{"formula": "(100)-oriented Si slab with a 2×1 reconstruction and every dimer atom singly terminated by Cl", "case": "one impact of a neutral 15 eV Ar atom, incident along the normal, aimed at a point 0.1 Å from the highest atom, which is Cl, on a line that passes 0.10 Å from Cl 1.9 Å above the top and 0.67 Å from Si at the top, slab at 0 K, depths below the host's highest atom, negative above it", "xc": "r2SCAN molecular dynamics", "remark": "one trajectory, not a mean", "ΔE_pot at 103.6 fs [eV]": 9.99, "ΔE_pot at 145.6 fs [eV]": 10.28, "ΔE_pot at 187.6 fs [eV]": 8.45, "ΔE_pot at 355.6 fs [eV]": 5.93}
{"formula": "pair of neutral Cr and Kr atoms in vacuum", "case": "Kr → Cr (at rest), vs. E_lab, classical scattering on the repulsive part of V(r), lowest state found", "xc": "scalar-relativistic r2SCAN", "remark": "not checked against measurements", "−(1/N)(dE/dx)_n at E = 261 eV [eV Å²]": 501, "−(1/N)(dE/dx)_n at E = 783 eV [eV Å²]": 907, "−(1/N)(dE/dx)_n at E = 2612 eV [eV Å²]": 1570, "−(1/N)(dE/dx)_n at E = 7835 eV [eV Å²]": 2320}
{"formula": "the aqueous oxidation of the Ge-Ge bond of GeF3-GeH3 (a cluster model of germanium) by HO2⁻", "case": "3 further explicit waters, etchant at 1 mol/L, multistep oxidation", "xc": "ωB97M-V/C-PCM//B3LYP-D4", "remark": "this method missed its lab check; the change with temperature is unreliable; probably too high, as this functional overestimates saddles with a long O-O bond; ωB97M-V's barriers for Ge and SiGe are far above those from measured etch rates", "log₁₀(k_TST/s⁻¹) per bond (80 °C, [etchant] = 1 M)": 0.0}
{"formula": "amorphous InGaZnO4 generated with a cooling rate of 270 K/ps", "case": "Zn atom (bonded to 6 O at 1.98 to 2.42 Å), sample 7, generated by quenching, no defect introduced", "xc": "r2SCAN with semicore states", "remark": "such values missed their lab check; a learned potential made the glass", "electric quadrupole interaction constant C_Q(⁶⁷Zn) [MHz]": -22.3}
{"formula": "(011) boundary between two Pca21 Hf0.75Zr0.25O2 domains whose polarizations differ by 90° and meet head to tail", "case": "a twin that exchanges b and c, by the operation (a,c,b), cations ordered with one Zr in each 12-atom cell", "xc": "r2SCAN+rVV10", "average bond length of Zr in the domain interior [Å]": 2.158, "average bond length of Hf in the domain interior [Å]": 2.143, "average length of the bonds formed by Zr at the domain boundary [Å]": 2.158, "average length of the bonds formed by Hf at the domain boundary [Å]": 2.149, "average Hf bond length at the saddle point of domain-wall motion [Å]": 2.153, "average Zr bond length at the saddle point of domain-wall motion [Å]": 2.157}
{"formula": "α-molybdenum disilicide", "case": "In_{Mo} center", "xc": "DFT-PBEsol", "remark": "not checked against measurements", "relaxation volume [Å^3]": 11.1, "rate of change of formation energy with (001) in-plane biaxial tensile strain [meV/%]": -312, "strain coefficient of the formation energy for uniaxial stress along [100], tension positive [meV/%]": -116}
{"formula": "otherwise H-passivated Ge(110) surface", "case": "reaction B2H6(g) → BH3* + BH3(g) (dissociative adsorption) at two bonded surface atoms (bare Ge and bare Ge), 1.36 nm² slab cell", "xc": "rev-vdW-DF2//r2SCAN+rVV10", "remark": "r2SCAN+rVV10 missed its lab check on barriers; the products lie above the transition state; the saddle covers only part of the step", "activation energy from the adsorbed state [eV]": 0.47, "ETS relative to separated reactants [eV]": 0.22, "energetic span δE, max(Ej − Ei) with state j after state i, desorption included [eV]": 1.32}
{"formula": "interstitial O in amorphous In-Ga-Zn oxide (In:Ga:Zn = 1:4:1)", "xc": "HSE06 (relaxed in HSE06)", "remark": "a learned potential made the glass; not checked against measurements, and a related check on crystals missed", "spread (1σ) of the 0/-2 defect transition level over sites [eV]": 0.25, "spread (1σ) of the 0/-1 defect transition level over sites [eV]": 0.41, "spread (1σ) of the -1/-2 defect transition level over sites [eV]": 0.28, "standard deviation of ε(0/-2) − E_VBM across sites [eV]": 0.32, "standard deviation of ε(0/-1) − E_VBM across sites [eV]": 0.46, "standard deviation of ε(-1/-2) − E_VBM across sites [eV]": 0.33}
{"formula": "Ga-Zn-O in the amorphous phase (Ga:Zn at. ratio 5:1)", "case": "O atom (neighbours Ga at 1.80 Å (which has 4 O), Ga at 1.83 Å (3 O); 2.41 Å from the defect) at an O vacancy (charge +1; the missing O was bonded to 3 Ga; nearest metals Ga at 1.8 Å, Ga at 2.1 Å, Ga at 2.6 Å, Ga at 3.1 Å and Ga at 3.1 Å)", "xc": "LAK on r2SCAN geometries", "remark": "not checked against measurements; a learned potential made the glass; this form is never the stable one in HSE06", "¹⁷O isotropic hfcc [MHz]": -70.0, "¹⁷O hyperfine coupling Axx (smallest-magnitude principal value) [MHz]": -52.0, "intermediate-magnitude principal value of the ¹⁷O hyperfine tensor [MHz]": -53.0, "principal value of A(¹⁷O) with the largest magnitude [MHz]": -104}
{"formula": "pristine (010) facet of Pnma NiSi (smallest lattice constant b)", "case": "O atom (bonded to C; one of 2 alike) of intact adsorbed CoCp(CO)2, adsorbed at a surface density of 0.89 × 10¹⁴ per cm²", "xc": "RPBE ΔSCF on r2SCAN+rVV10 geometries", "remark": "its lab check passed, but had no case like this; the thin slab distorts; the surface is metastable, as it has a lower form; partly dissociated, with a bond stretched by over 18%; a bond of the surface opens", "binding energy of the O 1s photoemission line (zero at the Fermi level, calibrated using one measured line) [eV]": 531.37}
{"formula": "monoclinic HfO2", "sg": "P21/c", "case": "Ir on Hf's site, in its lowest form at each charge", "xc": "DD-r2SCAN", "remark": "the spin is unsure; not checked against measurements", "(+/0) level relative to the valence band maximum [eV]": 1.95, "rate of change with pressure of ET − EV for the (+1/0) level [meV/GPa]": 31, "pressure coefficient of the depth of the (+1/0) charge transition level below the conduction band edge [meV/GPa]": -24}
{"formula": "Fe(C6H4O2)(H2O)4⁺ (aq)", "case": "octahedral, sextet, ligand bound by 2 phenolic O; ligand, in any protonation state: catecholate", "xc": "B3LYP-D4/C-PCM with no outer waters", "remark": "a ligand is largely a radical, so the oxidation state is only formal", "largest harmonic vibrational wave number ν̃ [cm-1]": 3831}
{"formula": "sapphire (aluminum oxide)", "case": "v_{O}-Ge_{Al} associate, charge -1, atom: Ge with 5 O at 2.10 to 2.51 Å, part of the defect", "xc": "DFT-r2SCAN", "remark": "the vacancy's electrons may be shared out unevenly", "ground-state partial charge on germanium from Bader analysis [e]": 0.86}
{"formula": "gas-phase dissociation AlBr3(thf)⁻ (in loosely held pieces) → AlBr2(thf)⁻ + Br", "case": "thf: tetrahydrofuran", "xc": "ωB97M-V//ωB97X-D3(BJ)", "remark": "not checked against measurements", "E_diss at 0 K [eV]": 3.05}
{"formula": "electron-induced ion-pair dissociation of gaseous InH2(NiPr2) into the InH2⁻ anion and a rearranged NiPr2⁺ cation", "xc": "B2GP-PLYP-D3(BJ)//ωB97X-D3(BJ)", "remark": "not checked against measurements", "thermodynamic threshold energy at 0 K [eV]": 6.50}
{"formula": "amorphous In-Zn oxide (In:Zn = 1:3)", "case": "In atom (bonded to 6 O and 1 H; to 6 O without the defect; 2.09 Å from the defect) at an O vacancy holding one H (charge -1; as H on metal; the missing O was bonded to 1 In and 3 Zn; nearest metals In at 1.4 Å, Zn at 1.8 Å, Zn at 2.1 Å, Zn at 2.7 Å and Zn at 3.3 Å)", "xc": "DFT-r2SCAN", "remark": "not checked against measurements; a learned potential made the glass; it may ionize in a larger cell; metals trap two of the electrons, and in HSE06 such forms are almost never as stable as charge +1; without the cell's charged background, about 0.2 eV higher per unit of positive charge; with the core hole its sign may differ", "initial-state contribution to the In 1s binding energy shift from the average over In atoms in the defect-free film [eV]": 0.16, "In 1s BE shift (initial state only, same atom, defective minus pristine) [eV]": 0.19}